Computed values

## Al₄InNa₃K₂Rb₆F₂₄ [R3m]
HSE06 results
calculated band gap: 6.32 eV

## monticellite (MgCaSiO₄) [Pnma]
HSE06 results
calculated band gap: 6.53 eV